r²SCAN+D4 gives Cl4NbO3Ta (P1) a formation energy of -2.28 eV/atom.

r²SCAN gives BaNNa3Sr (P3m1) a net magnetic moment μ of 0.00 μB/atom.